crystal; system; method; remark; result
atomic N adsorbed on Si(100)-(2×1), with one Br on each dimer atom; coverage 0.85 per nm²; r2SCAN+rVV10; "distant slab atoms move, so it may depend on the cell's size; a bond of the surface opens"; shortest bond from adsorbate N to surface Si 1.74 Å
Me-amd adsorbed on Ru(10-15) precovered with 17.7 Si per nm²; 1.35 nm² cell, Me-amd: N,N'-dimethylacetamidinate; rev-vdW-DF2; "the surface itself rearranges; the layer rearranges into a lower form than its reference; the layer is metastable"; "shortest N–Si bond length between adsorbate and surface 1.84 Å; d_max(C-N) within the adsorbate 1.47 Å; C–C bond distance in the adsorbate 1.50 Å"
SiH3N(CH3)2 adsorbed on Si-terminated PtSi(011) (axes b < a < c) precovered with 3.8 CH3 per nm²; surface cell area 1.58 nm²; rev-vdW-DF2; -; "shortest N–Si bond length between adsorbate and surface 2.00 Å; C–N bond length in the adsorbate 1.50 Å; N–Si bond length in the adsorbate 1.85 Å; d_max(Si-H) within the adsorbate 1.50 Å"